DFT results

fluorite-type PtSn2
functional: PBE
density of states within about 0.2 eV of the Fermi level: 0.364 states/eV per atom
mean Fermi velocity: 8.853 10⁵ m/s

ordered WSi1.5Ge0.5 in Amm2
functional: SevenNet-0 (machine-learned potential)
formation energy: -0.30 eV/atom

ordered Ga1.5Al0.5O3 in Cm, neutral Ga-on-Al antisite defect, pure-element reservoirs, 40-atom supercell
functional: BLYP+D3
remark: doubtful: it includes the strain energy of another functional's geometry
formation energy: 3.78 eV

HgBa2CuO4 in P4/mmm, Y replacing Ba, 1 out of 8
functional: PBEsol
substitution energy: -1.73 eV

ordered Ba0.5Sr0.5Al4 in C2/m, Zn replacing Al (site 3 of 3), 1 out of 24
functional: SevenNet-l3i5 (machine-learned potential)
remark: doubtful
substitution energy: -0.21 eV

ScHf4N5(001) surface in I4/m, 9.0 Å thick layer
functional: WC
remark: doubtful: it includes the strain energy of another functional's geometry
surface energy: 1.83 J/m2

ordered Sn0.5Ge0.5Se0.5S0.25Te0.25 in Pm
functional: LDA
formation energy: -0.28 eV/atom

SnPtSe4 in P-3m1, Bi replacing Sn, 1 out of 4
functional: vdW-DF-C09
remark: doubtful: it includes the strain energy of another functional's geometry
substitution energy: 0.70 eV